DFT results

compound	system	method	remark	activation energy from the adsorbed reactant [eV]
the reaction Ru(EtCp)2* → Ru(EtCp)* + (EtCp)* on Ru(0001) precovered with 7.5 NH per nm²	1.59 nm² cell	RPBE//rev-vdW-DF2	a lower path, on which other bonds change too, may exist; the path may rise further; only an estimate, as no saddle converged; the reactant is unbound in this method, so this means little	3.46
the reaction SiOC(CH3)(CHC(CH3)(O))* → acac* + Si* on Mo(321)	acac: acetylacetonate	rev-vdW-DF2	this method missed its lab check	0.01